{"compound": "bare Rh(111)", "system": "surface Rh atom (bonded to 9 Rh, and to 2 C of the adsorbate; 0.2 Å above the adsorbate-free surface's top heavy atom; one of 2 alike) beside intact adsorbed CoCp2, coverage 1.01 per nm²", "method": "RPBE ΔSCF on r²SCAN+rVV10 geometries", "remark": "its lab check passed, but had no case like this; partly dissociated, with a bond stretched by over 18%; includes a rearrangement of the slab", "core-level Rh 3d5/2 binding energy (from the Fermi level, calibrated to one measured line) [eV]": 307.18, "core-level Rh 3d5/2 binding-energy shift (relative to the substrate's own line) [eV]": -0.04}